otherwise clean Si(001)-2×1, reaction SiH2Cl* → SiH2* + Cl* (decomposition of an adsorbed fragment; the group's Cl moves to a surface Si atom that is two bonds from its site, and its Si atom bonds to a surface Si atom that is bonded to its site) at neighbouring atoms of two dimers in one row (Si-SiH2Cl and Si-Cl), 2.36 nm² cell by RPBE//r2SCAN+rVV10 (remark: r2SCAN+rVV10 missed its lab check on barriers; a spin crossing wasn't calculated; its electronic state is in doubt) -> energy barrier 0.70 eV, reverse barrier 1.26 eV
a-InGaZnO4 cooled at a rate of 270 × 10¹² K/s, O atom (bonded to 1 In, 1 Ga and 2 Zn; 3.68 Å from the defect) at interstitial H (charge -1; as a hydroxyl; nearest metals Ga at 2.4 Å, In at 2.5 Å, Zn at 2.6 Å, In at 2.7 Å and Zn at 2.7 Å) by HSE06 on r2SCAN geometries (remark: such values missed their lab check; a learned potential made the glass; it may ionize in a larger cell; metals trap two of the electrons, and in HSE06 such forms are almost never as stable as charge +1; includes a lasting rearrangement of the glass) -> C_Q(¹⁷O) 2.17 MHz
amorphous SiO2 with 4.1 OH per nm², C atom (in a molecule with no bond to the surface; bonded to H, 2 C and Hf; one of 10 alike) of intact adsorbed HfCp2Cl2, coverage 0.69 per nm² by HSE06 ΔSCF on r2SCAN+rVV10 geometries (remark: its lab check passed, but had no case like this; one small patch, and a learned potential made the glass; the surface is metastable, as it has a lower form) -> C 1s core-electron binding energy (CEBE) from the adsorbate-free substrate's vacuum level on a scale anchored to one measured line 290.14 eV
bare W(110), surface W atom (bonded to 10 W, and to Mo and Cl of the adsorbate; level with the adsorbate-free surface's top heavy atom; one of 2 alike) beside the adsorbed product of the step MoCl3* → MoCl2* + Cl* (earlier: MoCl5 dissociates at its bond to Cl, then the fragment gives Cl to the face), coverage 0.88 per nm² by RPBE ΔSCF on r2SCAN+rVV10 geometries (remark: its lab check passed, but had no case like this; one Cl had left the Mo atom beforehand, which the equation doesn't show; the product may have lower forms) -> W 4f7/2 core-electron binding energy (CEBE) from E_F on a scale anchored to one measured line 31.28 eV, XPS chemical shift of W 4f7/2 from the substrate component -0.11 eV
(110) surface of molybdenum with a 2×1 superstructure of oxygen in threefold hollows at half-monolayer coverage, O atom (in C2F3O2; bonded to C, and to 3 Mo of the surface) of reacted CF3COOH (split into C2F3O2 (on Mo) and H (on Mo)), 0.89 nm⁻² coverage by r2SCAN+rVV10 (remark: other products may be lower) -> bond distance R(O–C) 1.35 Å, shortest O–Mo bond length to the surface 2.14 Å, longest O–Mo bond length to the surface 2.34 Å, height z (z = 0 at the top heavy atom of the adsorbate-free surface) 0.4 Å
4H-SiC [P6_3mc, no. 186], H_i center, 4H polytype, charge 0, spin 1/2, about C3v symmetry, nucleus: Si with 4 C at 1.89 to 1.91 Å and 1 H at 1.94 Å, 1.94 Å from the atom with the most spin, mean of 3 alike by PBEsol on HSE06 geometries (remark: this charge is never the stable one) -> Voronoi atomic spin population ρ 0.020 electrons
bare Ru(0001) surface, reaction Hf(NMe2)4 → C8H23HfN4* + H* (by C-H scission; Hf(NMe2)4 = tetrakis(dimethylamido)hafnium) at a full inhibitor layer of methanesulfonic acid (bound by MeSO3H → CH3SO3* + ½ H2; 5.7 per nm²), less one molecule per cell,, lateral cell area 1.57 nm², under 10 Pa of gas by transition-state theory on rev-vdW-DF2//r2SCAN+rVV10 (remark: not checked against measurements; a product has no bond to the surface, and might desorb; the inhibitors move aside, over an unknown barrier; with estimated vibrations) -> log10 of the backward rate constant (s⁻¹) at 250 °C 4.2
free pair of neutral phosphorus and krypton atoms, for the lowest-energy unrestricted determinant found by scalar-relativistic r2SCAN -> number of unpaired electrons (n_α − n_β) at r = 3 Å 3, number of unpaired electrons (n_α − n_β) at r = 3.25 Å 3, number of unpaired electrons (n_α − n_β) at r = 3.5 Å 3
gas-phase addition Ta((CH3)3CN)(N(CH3)2)3 + SiH4 → TaH(SiH3NC(CH3)3)(N(CH3)2)3 by PBE0-D3(BJ)//ωB97X-D3(BJ) (remark: not checked against measurements) -> ΔH_rxn at 298 K -19.7 kJ/mol
diamond-cubic Ge [Fd-3m, no. 227], C_i center, spin state with total moment 1 μB for defect charge +1 and 0 μB for defect charge 0 by r²SCAN (remark: the spin is unsure; such values missed their lab check) -> luminescence band width at 0 K for capture of an electron by the defect with charge +1 0.06 eV
three-coordinate Ge site (all three neighbors Si) close to the interface in SiO2-covered unstrained Si0.75Ge0.25(001), 0.5 Å into the Si0.75Ge0.25 from interface 2, total charge 0, reaction: Ge• + H2 → Ge-H + H by r²SCAN (remark: one path at one site in one model; a doubtful saddle; no saddle lies above both ends; the same calculation in HSE06 missed its lab check) -> forward reaction barrier 1.43 eV
monoclinic ZrO2 [P2_1/c, no. 14], Ru_Zr center, spin magnetic moments of 1 and 0 μB in charge states -3 and -4, respectively, metastable in charge state -3 by DD-r2SCAN (remark: one charge is never the lowest (negative U); a lower electronic state was found; one vibration describes it poorly; such values missed their lab check) -> electron–phonon coupling strength (Huang–Rhys factor) in charge state -3, from the geometry of charge state -4 54, energy of the effective phonon mode at charge -3, 1D configuration coordinate for the -3/-4 transition 29 meV, electron–phonon coupling strength (Huang–Rhys factor) in charge state -4, from the geometry of charge state -3 53, energy of the effective phonon mode at charge -4, 1D configuration coordinate for the -3/-4 transition 28 meV
H-terminated Si0.5Ge0.5(100)-(2×1) with one H per dimer atom, reaction Si-H* + SiH(NMe2)3 → Si-SiH(NMe2)2* + HNMe2 (ligand exchange on a hydrogen-ended surface), in-plane supercell area 1.22 nm² by ωB97M-V//r2SCAN+rVV10 (remark: not checked against measurements; includes a rearrangement after desorption; one random arrangement of the alloy) -> desorption energy E_des (gaseous product) -0.14 eV
pristine Cu(111), ordered monolayer of the phosphonic acid C18H39O3P (R-PO(OH)2 → RPO3H* + ½ H2, R = octadecyl) by BEEF-vdW on rev-vdW-DF2 geometries (remark: not checked against measurements; a small difference, which magnifies errors) -> reaction energy per additional molecule as coverage goes from 3.64 to 4.55 nm⁻² (negative if favourable) -1.5 eV, reaction energy per additional molecule as coverage goes from 4.55 to 5.21 nm⁻² (negative if favourable) -1.1 eV
gas-phase dissociative electron attachment e⁻ + i-C3F7CN → i-C3F7⁻ + CN, parent molecule: heptafluoroisobutyronitrile by B2GP-PLYP-D3(BJ)//ωB97X-D3(BJ) (remark: not checked against measurements) -> minimum energy thermochemically required for the reaction at 0 K 2.30 eV
single Cl-for-O substitution in an amorphous oxide with cation composition In:Ga:Zn = 2:1:1, O site, first shell in the undefected cell: 2 Zn at 1.99, 2.02 Å + 2 In at 2.15, 2.17 Å by HSE (remark: a learned potential made the glass; not checked against measurements; one site in one model) -> reaction energy E_r for occupying the vacant O site from ½Cl2 (charge state going from 0 to +1, electron chemical potential at the CBM, negative if downhill) -2.02 eV, reaction energy E_r for occupying the vacant O site from ½Cl2 (charge state going from +2 to +1, electron chemical potential at the CBM, negative if downhill) -2.61 eV